With r2SCAN, we obtain for Ti$_2$Ta$_2$Pt in I4/mmm, tetragonal a dip position in the reflection spectrum of 400 nm and a reflectance R(λ$_{dip}$) of 44 %. Calculations on Zr$_2$TiPt$_4$Sb$_4$ in I$\bar{4}$2m, tetragonal with r2SCAN yield a 5s-projected electron count per Sb site in the occupied bands of 1.6, a centre of gravity of the occupied Sb 5s states with respect to the top of the valence band of -9.83 eV, a 5p-projected electron count per Sb site in the occupied bands of 3.6 and a centre of gravity of the occupied Sb 5p states with respect to the top of the valence band of -3.33 eV. With r2SCAN, we obtain for Y$_2$AgF$_7$ in R$\bar{3}$m, rhombohedral a V/N of 14.6 Å³ per atom. Calculations on Ca$_3$Rh$_7$B$_2$ in R$\bar{3}$m, rhombohedral with r2SCAN yield a V/N of 15.6 Å³ per atom. With r2SCAN, we obtain for Y2NiIr3P4 in P-4m2 a product of resistivity and electron mean free path along the least favourable axis of 31.5 ×10⁻¹⁶ Ω m². Calculations on Y$_4$Ag$_2$InAl in R$\bar{3}$m, rhombohedral with r2SCAN yield a 5p-projected electron count per In site in the occupied bands of 2.8, an indium 5p band centre (filled states only, Fermi level at zero) of -1.79 eV, a 3p-projected electron count per Al site in the occupied bands of 2.7 and an aluminum 3p band centre (filled states only, Fermi level at zero) of -1.73 eV. With r2SCAN, we obtain for Mg$_4$HfAu$_5$ in P4/mmm, tetragonal a formation energy of -0.59 eV per atom. With r2SCAN, we obtain for KMn(SeO$_4$)$_2$ in P$\bar{1}$, triclinic an absolute value of eQV_zz/h at the manganese nucleus of 33.9 MHz, a highest Mn NQR frequency of 10.0 MHz, an EFG tensor eigenvalue V$_{zz}$ for Se of -6.84 ×10²¹ V/m² and a η of the EFG at Se of 0.79.